DFT results

a free-standing (110) film of 6 cation layers cut from rutile (P42/mnm) TiO2, 2×1 cell, bare, doped with 1 Al for Ti and 1 interstitial H per 38 Å² cell, dopants in the middle layers | one-shot HSE06 on r2SCAN+rVV10 orbitals and geometries (remark: not checked against measurements; the k-mesh can miss a band edge) | IP (surface with the higher vacuum level): 8.41 eV | lower of the two faces' vacuum levels minus the valence band edge energy: 8.21 eV
Ge(OH)3–OGe(OH)3 + H2O (aqueous Ge–O cleavage, GeO2 cluster model), 1 further explicit water, in pure water, associative path | LC-ωPBE-D3(BJ)/SMD//B3LYP-D4 (remark: this method missed its lab check; in ωB97M-V/SMD it lies below a neighboring minimum, so is no barrier from that side) | relative Gibbs energy of TS1 (Ge-O formation, 25 °C, separated reactants taken as zero): 35.5 kJ/mol
amorphous Al2O3 with 7.2 OH groups/nm², C atom (bonded to N and 3 C; C-N 1.46 Å, C-C 1.53 to 1.54 Å) of intact adsorbed Mo(NtBu)2(NMe2)2, adsorbate coverage of 0.45 per nm² | r2SCAN on r2SCAN+rVV10 geometries (remark: one small patch, and a learned potential made the glass; the surface is metastable, as it has a lower form; at best metastable, as a reacted form is lower; a bond of the surface opens) | Q_Bader of C (ground state): 0.41 e | QTAIM charge of C in the presence of the core hole, including the hole's charge: -0.69 e | ΔN_Bader of the adsorbate (core-hole state minus ground state, overestimates charge transfer): 0.07
β-Si3N4(0001) with 6.0 NH2 and 6.0 NH per nm², band of the C-O stretch of CO bonded to Ru (the higher in wavenumber of 2 such; one mode per cell) at the reacting site after the step Ru(dmbd)(CO)3 → Ru(dmbd)(CO)2* + CO (dmbd = 2,3-dimethylbutadiene), 1.5 nm² cell | r2SCAN+rVV10 (remark: such values missed their lab check in r2SCAN+rVV10; the product may have lower forms) | harmonic vibrational wavenumber ν̃: 2013 cm⁻¹ | vibrational wavenumber in the harmonic approximation with hydrogen exchanged for deuterium: 2013 cm⁻¹
amorphous InZnO_x (In/Zn = 1/1), H on metal at an O vacancy holding two H (charge +2) | LAK on r2SCAN geometries (remark: such values missed their lab check, which had only other elements; a learned potential made the glass; some sites aren't minima in HSE06; some sites include a lasting rearrangement of the glass) | arithmetic mean of the ²H C_Q magnitudes at 7 sites: 0.047 MHz | min. absolute ²H QCC (C_Q, 7 sites): 0.038 MHz | upper end of the range of ²H C_Q magnitudes at 7 sites: 0.062 MHz | spread (1 s.d.) in the absolute value of the nuclear quadrupole coupling constant C_Q of ²H among 7 sites: 0.008 MHz
hydroxylated monoclinic HfO2(-111), with 2.3 terminal OH and 2.3 bridging OH per nm², band of the O-H stretch of OH bonded to Hf (one mode per cell) at the reacting site before the step O-H* + InMe3 → O-InMe2* + CH4, 1.3 nm² cell | PBEsol (remark: not checked against measurements) | IR intensity per cell with the field normal to the surface: 10 km/mol
indium phosphide, indium-on-phosphorus antisite defect (InP), spin magnetic moments of 2 and 3 μB in charge states +2 and +1, respectively | r2SCAN + one-dimensional multiphonon theory with HSE06 coupling (remark: the spin is unsure; from an extrapolated curve; other routes probably dominate; such values missed their lab check badly, and real capture can be far faster) | direct multiphonon electron capture cross-section at 300 K, charge state +2: 2.9e-20 cm²
porous organosilicate glass (SiCOH) with two methyl groups to three Si (modelled as Si27C18O45H54), reaction Si-CH3 + H2S → Si-SH + CH4 of one molecule with one Si-CH3 bond, at one 1.84 Å bond picked as typical, with the attacked Si bonded to 3 O and 1 C, and the leaving C to 3 H and 1 Si at angles of 110°, 111° and 111° to the bond, with the molecule beside it, before it reacts | r2SCAN+rVV10 (remark: the glass is a bond-switching model) | Bader charge on Si at the site of attack: 3.15 e | AIM charge on the departing carbon atom: -0.76 e | partial charge (Bader) on the molecule's S: 0.01 e | q_Bader(transferred H): -0.01 e
regular Si-Si bond near the SiO2/relaxed Si0.75Ge0.25(001) interface, 0.7 angstroms inside the Si0.75Ge0.25 from interface 2, at a site with 1 O and 3 Si bonds | TASK (remark: one site in one model; shallow levels aren't counted) | charge state stable throughout the band gap of Si0.75Ge0.25: 0.00 e
zircon-type ZrSiO4, substitutional aluminum on the silicon site (AlSi), charge 0, spin 1/2, about Cs symmetry, nucleus: O with 1 Si at 1.63 Å and 2 Zr at 2.13 to 2.31 Å, 2.8 Å from the atom with the most spin, mean of 2 alike | HSE06 (remark: a lower, rearranged state exists) | ¹⁷O A-tensor eigenvalue of smallest magnitude: 0.42 MHz | intermediate-magnitude principal value of the ¹⁷O hyperfine tensor: 0.56 MHz | oxygen-17 hyperfine interaction tensor eigenvalue farthest from zero: -15.5 MHz | core contribution to the ¹⁷O Fermi contact term: 4.21 MHz
Cl diffusion along the Σ3 (110) twist grain boundary in bcc Mo | r2SCAN (remark: this method missed its lab check) | total activation energy for diffusion along [1-12]: 2.57 eV | total activation energy for diffusion along [1-1-1]: 2.61 eV | activation energy difference relative to bulk diffusion, along the easiest direction: -0.49 eV | Qgb,min − Q_bulk + E_seg: -1.11 eV
polar orthorhombic (Pca21) HfO2 with Sr on 6.25% of the cation sites and compensating vacancies on 3.12% of the O sites, (111) film, 0% biaxial strain, one Hf30Sr2O62 SQS | r2SCAN+rVV10 | average anion off-centering along the polar direction, relative to the fluorite sites: 0.278 Å
gallium nitride, substitutional phosphorus on the nitrogen site neighboring interstitial beryllium (P_{N}–Be_{i}), charge +1, spin 1/2, about Cs symmetry, nucleus: Ga with 4 N at 1.93 to 2.02 Å, 3.74 Å from the atom with the most spin, mean of 2 alike | DD-PBE0 on HSE06 geometries (remark: this charge is never the stable one; the isotropic part lacks core polarization) | ⁶⁹Ga isotropic hyperfine coupling: 64.9 MHz | ⁶⁹Ga anisotropic hyperfine parameter b (A∥ = a + 2b): 2.36 MHz
beta-gallium oxide, substitutional calcium on the gallium site neighboring substitutional lithium on the gallium site (CaGa–LiGa), lowest-energy configuration for each charge state | DD-r2SCAN (remark: the supercell may bias an open shell's anisotropy; not checked against measurements) | lowest eigenvalue of the elastic dipole tensor in charge state 0 (positive for lattice expansion): 7.7 eV | intermediate principal elastic dipole component, charge 0 (sign convention: positive = expansive): 18.2 eV | elastic dipole tensor, max. principal value (q = 0, > 0 for expansion): 21.3 eV
transformation of SiF3(SiH3) plus S(O)2(OH)(OOH) into SiF3(OSiH3) plus H2SO4 under aqueous conditions, undissociated species, c = 1 mol/L, pure H2O as implicit solvent only | ωB97M-V/C-PCM//B3LYP-D4 (remark: checked against only a few measurements) | change in Gibbs energy on reaction at 25 °C: -557.9 kJ/mol
MgO (Fm-3m), Na on Mg's site | DD-RSH-CAM | displacement of Na from the lattice site in charge state +1: 0.01 Å
InGaZnO4 (P2/m), N on O's site next to W on In's site, Ga and Zn ordered in rows, charge +1, spin 1/2, on the In site with 6 O at a mean 2.19 Å and the O site with 1 Ga and 3 In at a mean 2.15 Å, about Cs symmetry, nucleus: O with 1 Zn at 2.02 Å, 1 W at 2.05 Å and 2 In at 2.19 to 2.24 Å, 2.05 Å from the atom with the most spin, mean of 2 alike | HSE06 (remark: sensitive to the k-mesh) | a_iso(¹⁷O): -7.10 MHz | anisotropic ¹⁷O hyperfine coupling constant b (A∥ = a + 2b): -4.40 MHz | ¹⁷O CQ: -1.46 MHz | nuclear quadrupole coupling asymmetry η: 0.16 | atomic spin population (Voronoi partitioning): 0.045 electrons | l = 0 projected spin population in the atom's PAW sphere: 0.001 electrons
Cl diffusion along the Σ11 (332)[1-10] symmetric tilt grain boundary in fcc Cu | PBEsol (remark: the same calculation in r2SCAN missed its lab check) | segregation energy relative to the most stable site in bulk Cu (negative = favourable): -0.84 eV
ordered Mg0.5Zn0.5O (Pmc2_1, no. 26), substitutional cobalt on the zinc site (CoZn), atomically ordered alloy | r2SCAN | N_unpaired (q = +2): 5 | N_unpaired (q = +1): 4 | N_unpaired (q = 0): 3 | local magnetic moment on the Co atom in charge state +2, within its PAW sphere: 3.16 μ_B | local magnetic moment on the Co atom in charge state +1, within its PAW sphere: 2.99 μ_B | local magnetic moment on the Co atom in charge state 0, within its PAW sphere: 2.61 μ_B
perovskite-type BaZrO3 with 1 Mg on the Zr sublattice and 1 vacancy on the O sublattice per 8 formula units, lowest-energy configuration found, zero stress, space group P4mm, pseudocubic axes with a ≤ b ≤ c | PBEsol on r2SCAN+rVV10 geometries (remark: not checked against measurements; its symmetry isn't settled) | average Born effective charge of Ba along the a axis: 2.67 e | mean Ba BEC along b: 2.67 e | average c-axis Born charge of barium: 2.83 e | average Born effective charge of Zr along the a axis: 5.83 e | mean Zr BEC along b: 5.83 e | average c-axis Born charge of zirconium: 5.63 e
Si–Si bond-breaking reaction of HF2⁻ with SiH3-SiH3, a cluster model for silicon, in water, 1 extra explicit H2O, etchant concentration 1 mol/L, stepwise via adduct | ωB97M-V/SMD//B3LYP-D4 (remark: this method missed its lab check; the vibrations don't confirm a saddle; with so few waters the separated reactants lie too high, so the etchant seems too reactive) | ΔE‡_el (separated reactants → TS1, Si-F bond formation): 8.0 kJ/mol
gallium phosphide, interstitial manganese (Mn_{i}), using elemental reference phases for the atomic chemical potentials | r2SCAN with HSE06 band edges (remark: a lower state may be missing; not checked against measurements) | formation energy for EF in the middle of the band gap: 2.06 eV | lowest-formation-energy charge state at midgap: 1 e
[MoO(HPO4)(H2O)4](aq), octahedral, singlet, ligand bound by 1 phosphoryl O, protonated at phosphoryl O; ligand, in any protonation state: phosphate | ωB97M-V/SMD//B3LYP-D4 with 12 explicit outer waters | sum of IAO charges on the outer-shell water molecules: 0.10 e
H2 adsorbed on Al-terminated γ-TiAl(110) precovered with 4.4 N(CH3)2 per nm², 1.37 nm² of surface per periodic cell | RPBE//rev-vdW-DF2 (remark: the same calculation in rev-vdW-DF2 missed its lab check on clean surfaces) | surface binding energy of the adsorbate, Eb (negative if bound): 0.12 eV | ΔΔE_ads vs. clean surface (positive = weaker binding): 0.12 eV